| formula | space group | system | functional | remark | result |
|---|---|---|---|---|---|
| Ca4As2Se | No. 122 | - | hybrid DFT (HSE06) | - | magnetization M 0.00 μ_B/atom |
| Cu2GeTe3 | No. 44 | (010)-oriented surface, slab: large | BEEF-vdW, on RPBE's structures | - | H adsorption energy (BEEF-vdW) 0.56 eV |
| Fe6SiB2 | No. 71 | (211)-oriented surface | DFT (r2SCAN) | - | surface energy 2.32 J m-2 |
| Sn4SeBr6 | No. 8 | - | r²SCAN+rVV10 | - | atomic volume 30.3 Å³ per atom |
| Mg15BeGe8Si8N32 | P1 | - | r²SCANh | - | magnetization M 0.00 μ_B/atom |
| Sc2Ti2O7 | No. 12 | - | r²SCAN+D4 | - | ρ_calc 3.46 g/cc; formation energy with respect to competing phases 15 meV atom⁻¹ |
| Ba15CuHf16O48 | No. 107 | - | r²SCAN0 | - | ρ_calc 8.26 g/cc; formation energy with respect to competing phases 17 meV atom⁻¹ |
| Ca6MnN5 | P63/mcm | (10-13) surface | DFT (r2SCAN) | may be polar | surface energy 1.03 J m-2 |
| LiTaTeO6 | No. 146 | - | DFT (PBEsol) | - | modulus of rigidity (G) 100 GPa; Young's modulus 233 GPa |
| ordered Co3Ge0.5Si0.5 | No. 123 | - | DFT (r2SCAN) | - | ρ_calc 8.58 g/cc; formation energy with respect to competing phases 15 meV atom⁻¹; atomisation energy per atom 4.74 eV atom⁻¹; Fermi-level density of states 0.46 per eV per atom |
| Zn2PN3 | No. 36 | - | r²SCAN+rVV10 | - | ρ_calc 5.44 g/cc; formation energy with respect to competing phases -208 meV atom⁻¹; atomisation energy per atom 4.14 eV atom⁻¹ |
| SrAl2Sb2O7 | No. 148 | - | the study of doping limits (r²SCAN, against HSE06's band edges) | - | n-type doping limit (E_CBM − E_F) 0.55 eV |
| Pb5Bi3 | No. 140 | - | HSE06 with spin-orbit coupling | - | decrease in the HSE06 bandgap on including SOC 0.00 eV |
| PrHfPt | P4/nmm | - | DFT (r2SCAN) | 4f moments left out | magnetization M 0.00 μ_B/atom |
| Tl5Ag3(P2S6)2 | No. 15 | - | r²SCAN+rVV10 | - | theoretical minimum direct band gap 1.97 eV |
| Ni7B3 | No. 186 | carbon interstitial (C_{i}) | DFT (r2SCAN) | - | binding energy for single-C insertion -2.26 eV; lattice volume expansion due to a single carbon interstitial 9.3 Å^3; change in total magnetic moment of the cell on adding one C atom 0.00 μ_B |